DFT results

According to r²SCAN, PbGe2Cl6 in C2/m (-3% uniaxial strain along [100], other dimensions held) has an average electron effective mass of 0.53 m_0.

At the PBEsol level, Ni7LuO12 in No. 204 (remark: doubtful) shows a formation energy per atom of -1.2 eV per atom.

According to PBEsol, In4NAs2Sb in R3m (-3% uniaxial strain along [0001]) has a mean atomic volume of 26 Å^3/atom.

According to PBEsol, stannite copper zinc germanium sulfide ([001]–[100] shear strain: +4.5%) has a median photon energy hν for optical transitions of 4.226 eV, a strain energy per atom of 5.759 meV per atom and a τ of 2.241 GPa.

At the PBEsol+DMFT level, GaVF3 in No. 221 shows a maximum dynamically screened moment of a d shell in the paramagnetic state of 2.947 μ_B and a maximum short-time (τ = 0) d-shell moment of 2.990 μ_B.

According to rev-vdW-DF2, WTaS4 in P-6m2 has a near-Fermi-level density of states (DOS, window half-width ≈ 0.2 eV) of 0.411 states/eV per atom, a shear modulus (VRH average) of 35.20 GPa, a Hill Young's modulus EH of 87.78 GPa, a stiffness matrix element C11 of 215.5 GPa, a stiffness matrix element C12 of 61.28 GPa and a stiffness matrix element C13 of 9.04 GPa.

At the PBE0 level, Pb4Cd2Te5Se in C2/m (-3% biaxial strain in the (001) plane, other dimensions held) shows a strain energy per atom of 19.03 meV per atom and an average in-plane stress (tensile positive) of -3.434 GPa.

At the PBEsol level, SnMnPAs in No. 24 (remark: not the ground state) shows a density of 5.161 g cm⁻³, an average distance from each atom to its closest neighbor of 2.366 Å, a lattice parameter a of 5.277 Å, a lattice constant b of 6.107 Å, a lattice parameter c of 11.16 Å and an average Mn-site bond length (4 nearest neighbors) of 2.319 Å.

At the MACE-MPA-0 (machine-learned potential) level, PdCo4Fe5 in No. 123 shows a stiffness matrix element C44 of 122.5 GPa, a Poisson's ratio νH in the Hill approximation of 0.314, a vL (polycrystal) of 5.946 km s⁻¹, a polycrystalline shear wave velocity of 3.096 km s⁻¹ and an elastic Debye temperature θD of 448.5 K.

At the r²SCAN level, TiOF in P41212 shows a mean atomic volume of 11 Å^3/atom.

At the TM level, ZnRh4Zr2Y in No. 166 (remark: doubtful: it includes the strain energy of another functional's geometry) shows a formation energy per atom of -0.7 eV per atom.

At the rev-vdW-DF2 level, Zn2Al2Te5 in P-3m1 shows a mean atomic volume of 29 Å^3/atom.

At the PBEsol level, MgNaSb in No. 129 (uniaxial [110] strain of +2%, laterally clamped) shows a direction-averaged hole mass mh (harmonic mean) of 0.392 m_0, a strain energy per atom of 1.181 meV per atom and a uniaxial tensile stress (negative in compression) of 0.873 GPa.

At the HSE06 level, ordered PbS0.4Se0.2Te0.4 in No. 107 (biaxial ε∥ = +2%, (110) plane) shows a calculated Eg^dir of 1.135 eV.

According to PBEsol, FeNi2Te4 in C2/m (-0.5% biaxial strain in the (100) plane) has a lattice parameter a of 12.27 Å, a lattice constant b of 3.850 Å, a lattice parameter c of 6.559 Å, a density of 8.498 g cm⁻³, an average distance from each atom to its closest neighbor of 2.544 Å and a distance from nickel to the closest atom in its first coordination shell of 2.537 Å.

According to PBEsol, SiZrTi2O8 in No. 89 has a strong-absorption onset (α = 10 μm⁻¹) of 3.096 eV, a reflectance at 589 nm of 23.12 %, a real refractive index (589 nm) of 2.843, an Im(ñ) at 589 nm of 0.153, a real refractive index (193 nm) of 2.389 and an Im(ñ) at 193 nm of 1.905.